Si-doped cubic SrTiO$_3$ (Pm-3m) with 3.7% of the Ti sites substituted (6.2×10²⁰ cm⁻³), periodic dopants in charge state q = 0, undoped lattice parameters from r2SCAN, w/o SOC / r2SCAN (remark: not checked against measurements) / doping-induced shift of the lowest sublevel of the split valence band edge -0.020 eV / spectral weight carried by the lowest component of the split valence band maximum 27 % / dopant-induced energy shift of the second-lowest-lying state split from the valence-band edge 0.063 eV / Bloch spectral weight of the second level of the split VBM in order of increasing energy 71 %
C2/m β-Ga$_2$O$_3$ with 1.67% B substitution on the Ga sublattice (6.3×10²⁰ dopants/cm³), uncharged dopants in a regular array, each next to 4 oxygen atoms, r2SCAN lattice as before doping, mirror-only site symmetry, SOC ignored / LAK on r2SCAN geometries (remark: not checked against measurements; another form is close in energy, and other methods may prefer it) / doping-induced shift of the lowest sublevel of the split valence band edge -0.093 eV / spectral weight carried by the lowest component of the split valence band maximum 13 % / dopant-induced energy shift of the second-lowest-lying state split from the valence-band edge 0.012 eV / Bloch spectral weight of the second level of the split VBM in order of increasing energy 77 %
Mo-site-doped 2H-MoS$_2$ (P63/mmc) with an atomic ratio Hf/(Mo + Hf) of 4.17% (7.7×10²⁰ cm⁻³), layered crystal in bulk form, neutral dopant superlattice, r2SCAN+rVV10 cell parameters of the undoped host, SOC excluded / r2SCAN on r2SCAN+rVV10 geometries (remark: not checked against measurements; its carriers just fill a band of the ordered array, and might be free in a random alloy) / doping-induced shift of the lowest sublevel of the split valence band edge -0.699 eV / spectral weight carried by the lowest component of the split valence band maximum 9 % / dopant-induced energy shift of the second-lowest-lying state split from the valence-band edge 0.117 eV / Bloch spectral weight of the second level of the split VBM in order of increasing energy 88 %
3C-SiC (F-43m) with Tl on 1.56% of the C sites (7.6×10²⁰ cm⁻³), periodic array of neutral dopants, at the undoped r2SCAN lattice, no spin-orbit coupling / TASK on r2SCAN geometries (remark: not checked against measurements) / shift of the lowest majority-spin VBM-derived level upon doping -0.121 eV / spectral wt. (lowest VB-edge sublevel, maj. spin) 88 % / ΔE$_{VBM}$ (doped − undoped, 2nd-lowest sublevel, maj. spin) 1.747 eV / majority-spin spectral weight of the second-lowest VBM sublevel 8 %
Zr_Zn-doped Zn$_2$SnO$_4$ (P$_{4122}$) at 6.25% site fraction, 1.5×10²¹ Zr/cm³, dopants: neutral and periodic, site neighbors: 6 O, lattice: undoped r2SCAN, site symmetry: 2, SOC: off / HSE06 on r2SCAN geometries (remark: not checked against measurements; another form is close in energy, and other methods may prefer it) / doping-induced shift of the lowest sublevel of the split valence band edge -0.434 eV / spectral weight carried by the lowest component of the split valence band maximum 9 % / dopant-induced energy shift of the second-lowest-lying state split from the valence-band edge -0.098 eV / Bloch spectral weight of the second level of the split VBM in order of increasing energy 47 % / change on doping of the energy of the third-lowest level split off the valence band edge 0.023 eV / spectral weight of the third-lowest level of the split top of the valence band 26 %
InAlP2 (P-4m2) with C on 3.12% of the In sites (3.4×10²⁰ cm⁻³), ordered alloy, periodic array of neutral dopants, at the undoped r2SCAN lattice, site symmetry m, no spin-orbit coupling / LAK on r2SCAN geometries (remark: not checked against measurements; another form is close in energy, and other methods may prefer it) / doping-induced valence-band-edge shift ΔE$_v$ for the lowest split component (minority spin) -0.102 eV / spectral weight of the lowest sublevel of the split VB edge for minority spin 21 % / doping-induced energy shift of the second-lowest VBM sublevel, minority spin 0.003 eV / minority-spin spectral weight of the second-lowest VBM sublevel 47 % / shift on doping of the third-lowest level into which the valence band edge splits, minority spin 0.145 eV / minority-spin spectral-weight fraction of the third-lowest VBM-derived level 24 %
Hf-doped ZnO (P63mc, 6.25% of Zn sites substituted, 2.6×10²¹ cm⁻³), neutral dopants in a periodic supercell, lattice constants fixed at the undoped r2SCAN values, 3m site symmetry, without SOC / LAK on r2SCAN geometries (remark: not checked against measurements; another form is close in energy, and other methods may prefer it) / doping-induced shift of the lowest sublevel of the split valence band edge -0.560 eV / spectral weight carried by the lowest component of the split valence band maximum 8 % / dopant-induced energy shift of the second-lowest-lying state split from the valence-band edge 0.009 eV / Bloch spectral weight of the second level of the split VBM in order of increasing energy 63 %
bismuth-doped In$_2$O$_3$ (Ia-3) with [Bi_In] = 1.9×10²¹ cm⁻³ (6.25% of that sublattice), dopants: neutral and periodic, site neighbors: 6 O, lattice: undoped r2SCAN, site symmetry: -3, SOC: off / HSE06 on r2SCAN geometries (remark: not checked against measurements; another form is close in energy, and other methods may prefer it) / doping-induced shift of the lowest sublevel of the split valence band edge -0.094 eV / spectral weight carried by the lowest component of the split valence band maximum 54 % / dopant-induced energy shift of the second-lowest-lying state split from the valence-band edge -0.006 eV / Bloch spectral weight of the second level of the split VBM in order of increasing energy 40 %